First-principles data

Li$_{2}$NaSb (Fm$\bar{3}$m, #225) / DD-RSH-CAM with spin-orbit coupling / calculated excess of the smallest direct bandgap over the fundamental bandgap at the DD-RSH-CAM level: 1.23 eV
Al$_{3}$PSe$_{3}$ (Pm, #6) / DD-RSH-CAM with spin-orbit coupling / calculated excess of the smallest direct bandgap over the fundamental bandgap at the DD-RSH-CAM level: 0.08 eV